Calculated properties

Compound; Space group; Functional; Magnetic moment [μB/atom]
monoclinic Li₂FeAuO₄; P2/m; r²SCAN+U; 0.00